DFT results

With r2SCAN molecular dynamics, we obtain for the recoil ejection of Cl from the surface of initially bare Si(100), with buckled dimers (p(2×2)), then modified (added HCl: 0.8 per nm²) (kick along the outward normal to the Cl atom, which has 1 Cl-Si bond to the surface and is outermost, 1.18 nm² cell at 0 K, one trajectory after a recoil of 5.064 eV) a mag. moment on the Cl (atomic spheres, 10.14 fs) of 0.00 μ_B, a mag. moment on the Cl (atomic spheres, 22.36 fs) of 0.00 μ_B, a mag. moment on the Cl (atomic spheres, 35.56 fs) of 0.00 μ_B, a mag. moment on the Cl (atomic spheres, 53.16 fs) of 0.28 μ_B and a mag. moment on the Cl (atomic spheres, 75.16 fs) of 0.40 μ_B.
With r2SCAN molecular dynamics, we obtain for the recoil ejection of Cl from the surface of hydroxylated monoclinic HfO2(-111), with 2.3 terminal OH and 2.3 bridging OH per nm², then modified (OH replaced by Cl: 3.1 per nm²) (kick along the outward normal to the Cl atom, which has 2 Cl-Hf bonds to the surface and lies 0.28 Å below the highest atom, 1.31 nm² cell at 0 K, one trajectory after a recoil of 6.889 eV) (remark: the fragment may still share charge with the slab where its flight was stopped) a mag. moment on the Cl (atomic spheres, 80.75 fs) of 0.18 μ_B.
Calculations on the recoil ejection of Cl from the surface of Cl/Cu(100) at a coverage of 3.9 atoms/nm² (kick along the outward normal to the Cl atom, which has 4 Cl-Cu bonds to the surface and is outermost, 1.01 nm² cell at 0 K, one trajectory after a recoil of 3.758 eV) with r2SCAN molecular dynamics (remark: the fragment may still share charge with the slab where its flight was stopped) yield a mag. moment on the Cl (atomic spheres, 13.26 fs) of 0.00 μ_B, a mag. moment on the Cl (atomic spheres, 24.61 fs) of 0.00 μ_B, a mag. moment on the Cl (atomic spheres, 40.57 fs) of 0.00 μ_B, a mag. moment on the Cl (atomic spheres, 60.02 fs) of 0.00 μ_B and a mag. moment on the Cl (atomic spheres, 79.22 fs) of 0.30 μ_B.
Calculations on the recoil ejection of Cl from the surface of Cl/Mo(110) at a coverage of 3.6 atoms/nm² (kick along the outward normal to the Cl atom, which has 3 Cl-Mo bonds to the surface and is outermost, 0.84 nm² cell at 0 K, one trajectory after a recoil of 4.735 eV) with r2SCAN molecular dynamics yield a mag. moment on the Cl (atomic spheres, 10.29 fs) of 0.00 μ_B, a mag. moment on the Cl (atomic spheres, 22.45 fs) of 0.00 μ_B, a mag. moment on the Cl (atomic spheres, 36.83 fs) of 0.00 μ_B, a mag. moment on the Cl (atomic spheres, 51.08 fs) of 0.00 μ_B, a mag. moment on the Cl (atomic spheres, 71.48 fs) of 0.00 μ_B and a mag. moment on the Cl (atomic spheres, 95.55 fs) of 0.00 μ_B.